DFT results

transition-state theory with Eckart tunneling on CCSD(T)//ωB97X-D3(BJ) (ωB97X-V for some structures) run on gas-phase reaction MoOCl4 + SiH3OH → Mo(OSiH3)(OH)Cl4, second reactant: a molecular model of a lone silanol, in its smallest model; surface modeled: silica (remark: not checked against measurements; its basis overbinds saddles with such heavy atoms, so the barrier is probably too low) finished: log₁₀ of the second-order rate constant (cm³ molecule⁻¹ s⁻¹) in the infinite-pressure limit at 100 °C = -29.3, log₁₀ of the second-order rate constant (cm³ molecule⁻¹ s⁻¹) in the infinite-pressure limit at 200 °C = -26.3, log₁₀ of the second-order rate constant (cm³ molecule⁻¹ s⁻¹) in the infinite-pressure limit at 300 °C = -24.2, log₁₀ of the second-order rate constant (cm³ molecule⁻¹ s⁻¹) in the infinite-pressure limit at 400 °C = -22.7
BEEF-vdW on rev-vdW-DF2 geometries run on WO3(001) (monoclinic, clean surface), ordered monolayer of the phosphonic acid C12H24F3O3P (R-PO(OH)2 → RPO3H* + H*, R = 12,12,12-trifluorododecyl, H* on a surface anion) (remark: not checked against measurements; a small difference, which magnifies errors; at one density or more, protons moved, so the layer isn't quite the equation's product) finished: ΔE_rxn per additional molecule for a coverage change from 1.84 to 3.69 nm⁻² (exothermic if negative) = -1.9 eV
ωB97M-V without VV10//ωB97X-D3(BJ) run on gaseous TiOI, name: iodooxotitanium finished: dipole moment μ = 4.01 D
r2SCAN run on amorphous 5:1:6 indium-gallium-zinc oxide, Zn atom (bonded to 4 O; 3.02 Å from the defect) at interstitial H (charge -1; as H on metal; nearest metals Zn at 1.7 Å, Zn at 1.7 Å, Ga at 2.8 Å, Zn at 3.0 Å and In at 3.1 Å) (remark: not checked against measurements; a learned potential made the glass; usually not the lowest form at this charge; without the cell's charged background, about 0.2 eV higher per unit of positive charge; with the core hole its sign may differ) finished: initial-state contribution to the Zn 1s binding energy shift from the average over Zn atoms in the defect-free film = -0.13 eV, Zn 1s BE shift (initial state only, same atom, defective minus pristine) = -0.07 eV
DD-r2SCAN run on wurtzite gallium nitride, Ge incorporated on the N sublattice (GeN), net spin 0 μB at charge +5 and 1 μB at charge +4, in a metastable form at charge +5 (remark: it has rearranged away from the named sites; the same atoms are lower as another defect; one charge is never the lowest (negative U); an unsure charge correction; such values missed their lab check) finished: reorganization energy in charge state +5, from the optimized geometry of charge state +4 = 0.64 eV, electron–phonon coupling strength (Huang–Rhys factor) in charge state +5, from the geometry of charge state +4 = 20, effective phonon energy ħΩ in charge state +5, along the +5/+4 configuration coordinate = 27 meV, reorganization energy in charge state +4, from the optimized geometry of charge state +5 = 0.70 eV, electron–phonon coupling strength (Huang–Rhys factor) in charge state +4, from the geometry of charge state +5 = 21, effective phonon energy ħΩ in charge state +4, along the +5/+4 configuration coordinate = 29 meV
rev-vdW-DF2 run on the reaction CNH* → NH* + C* on Ni(111) finished: TS C···N distance (bond cleavage) = 1.85 Å, TS imaginary mode frequency with a frozen slab (absolute value) = 532 1/cm, Bader charge on the adsorbate in the transition state (net) = -0.90 e, ZPVE correction to the forward barrier height = 0.00 eV
PBEsol + Boltzmann transport with a constant mean free path run on orthorhombic Au3Ga2Rb [Pnma, No. 62], r2SCAN structure, axes b < c < a (remark: the same calculation in r2SCAN missed its lab check; so anisotropic that a polycrystal's value can lie far from the mean) finished: ordinary Hall coefficient for B ∥ a and ωcτ ≪ 1 at 295 K (RH < 0 for electrons) = -9.86 ×10⁻¹⁰ m³/C, ordinary RH at 295 K (H ∥ b, low-field limit, negative if electron-like) = 24.0 ×10⁻¹⁰ m³/C, ordinary Hall resistivity per unit field ρH/B at 295 K for weak B along c (negative for electron-like conduction) = 1.40 ×10⁻¹⁰ m³/C, direction-averaged ordinary low-field Hall coefficient RH at 295 K (negative for electrons) = 5.18 ×10⁻¹⁰ m³/C
transition-state theory on HSE06-D3(BJ)//r2SCAN+rVV10 run on model SiOCH: methylated a-SiO2, 2.8 Si-CH3 nm⁻², 1.4 OH nm⁻², tricarbonyl(1,3-cyclohexadiene)ruthenium adsorbed on a full inhibitor layer of acetic acid (bound by AcOH + OH* → C2H3O2* + H2O; 0.7 per nm²), 1.45 nm² cell (remark: not checked against measurements; one patch of a glass that a learned potential made; the slab may have a lower form; with estimated vibrations) finished: decadic logarithm of the molecular desorption rate constant in s⁻¹ at 150 °C = 11.5, decadic logarithm of the molecular desorption rate constant in s⁻¹ at 250 °C = 12.8
PBEsol run on β-Si3N4(0001) with 6.0 NH2 and 6.0 NH per nm², band of the N-H stretch of weakly hydrogen-bonded NH bonded to two Si (one mode per cell) at the reacting site before the step N-H* + SiMe2(NMe2)2 → N-SiMe(NMe2)2* + CH4, 1.5 nm² cell (remark: not checked against measurements; rough, from few k-points) finished: IR intensity per cell summed over both in-plane directions = 420 km/mol
r2SCAN-D4//ωB97X-D3(BJ) run on dissociative ionization of gaseous SiHI2 into SiI2 + H⁺ + 2 e⁻ by electron impact (remark: not checked against measurements) finished: thermochemical threshold at 0 K = 15.88 eV
r2SCAN+rVV10 run on a shorted capacitor of tetragonal (P4mm) KNbO3 (001) between Pd(001) electrodes, 17 cation planes thick, ending in NbO2, fcc Pd strained to fit the film, abrupt single-domain model, at the interface that the polarization points away from (remark: not checked against measurements) finished: vertical distance between the outermost film cations and the electrode's surface plane = 2.25 Å, corrugation of the electrode plane nearest the film = 0.00 Å, Bader charge summed over the near half of the electrode, per interface area = -0.10 e/nm², average Bader charge per O atom in the film's outermost O layer = -1.17 e, largest outward offset of the film's O from its terminal cation layer = 0.06 Å
RPBE ΔSCF on r2SCAN+rVV10 geometries run on pristine CoSi2(111) terminated by a complete Si–Co–Si triple layer, surface Si atom (bonded to 3 Co and 2 Si, and to Al of the adsorbate; level with the adsorbate-free surface's top heavy atom; one of 3 alike) beside reacted AlMe3 (split into CH3Al (on Co and Si) and 2 × CH3 (on Si)), coverage 0.91 per nm² (remark: its lab check passed, but had no case like this; other products may be lower) finished: Si 2p3/2 binding energy (referenced to the Fermi level, calibrated to one measured line) = 98.83 eV, Si 2p3/2 BE shift from the substrate signal = -0.67 eV
ωB97M-V/SMD//B3LYP-D4 with 12 explicit outer waters and a learned potential's vibrations run on aqueous conversion of [Zn(OH)2(H2O)3] (trigonal bipyramidal, singlet) to [Zn(OH)2(H2O)4] (octahedral, singlet), balanced by liquid water (remark: not checked against measurements; unsure by about 10 kJ/mol) finished: ΔG° at 25 °C = 17.0 kJ/mol
r2SCAN-D4//ωB97X-D3(BJ) run on Al(SH) + Cl channel of gas-phase AlCl(SH) dissociation (remark: not checked against measurements) finished: dissociation energy at 0 K = 3.64 eV
PBEsol run on W2N [I41/amd], randomly placed O atoms on N sites, 12.0 per 100 lattice sites, or 36% of the N sites finished: N(EF) = 0.56 states/(eV atom)
ωB97M-V//r2SCAN+rVV10 run on amorphous HfO2 with 6.7 F/nm², reaction HfBr* + F* + SiBr4(g) → HfBr2* + SiFBr3(g) at a top Hf atom (originally bonded to 5 F and 1 O), 1.19 nm² cell (remark: not checked against measurements; a state may be metastable; one patch of a glass that a learned potential made; the surface is metastable, as it has a lower form) finished: ligand uptake energy (negative = exothermic) = -0.31 eV